TiRuPtGa (I-4m2); r²SCAN; interband ε2 (0.5 eV): 2.3; interband ε2 (0.75 eV): 4.5; interband ε2 (1 eV): 9.8; interband ε2 (1.25 eV): 15; interband ε2 (1.5 eV): 16; interband ε2 (2 eV): 24
La3ScMg4 (P4/mmm); r²SCAN; interband ε2 (3 eV): 8.8; interband ε2 (5 eV): 4.3
CaTi3Bi4 (Fmmm); r²SCAN; interband ε2 (3 eV): 14; interband ε2 (5 eV): 10
Ti2PdN (R3m); r²SCAN; interband ε2 (3 eV): 16; interband ε2 (5 eV): 9.2
CrMn5Co2 (I4/mmm); r²SCAN; interband ε2 (3 eV): 23; interband ε2 (5 eV): 7.6
EuAuIn2 (Cmcm); r²SCAN; interband ε2 (3 eV): 14; interband ε2 (5 eV): 4.7
Ba2Cu5Ga4 (Fmmm); r²SCAN; interband ε2 (3 eV): 11; interband ε2 (5 eV): 5.4
Rh6Ga5Al (Immm); r²SCAN; interband ε2 (3 eV): 12; interband ε2 (5 eV): 4.9
Sc5RhPt2 (Pbam); r²SCAN; interband ε2 (3 eV): 13; interband ε2 (5 eV): 9.1
Ir3GaAl2 (P4/mmm); r²SCAN; interband ε2 (0.5 eV): 20; interband ε2 (0.75 eV): 29; interband ε2 (1 eV): 28; interband ε2 (1.25 eV): 23; interband ε2 (1.5 eV): 20; interband ε2 (2 eV): 15
RuPdAl2 (P4/mmm); r²SCAN; interband ε2 (0.5 eV): 8.6; interband ε2 (0.75 eV): 13; interband ε2 (1 eV): 19; interband ε2 (1.25 eV): 15; interband ε2 (1.5 eV): 17; interband ε2 (2 eV): 20
Y8AuTe4Se3 (R-3m); r2SCAN+rVV10; interband ε2 (3 eV): 4.2; interband ε2 (5 eV): 8.1